When a lone Ti ad-atom on Ru(101̄0) is calculated with PBEsol, the shortest distance to an Ru atom at the most stable adsorption site is 2.43 Å, the had at the global-minimum site (zero at the clean surface's outermost atom) is 1.35 Å, the Bader charge at the most stable site is 1.09 e and the magnitude of the adatom's Hirshfeld magnetic moment (spin only) at the lowest-energy site is 0.00 Bohr magnetons.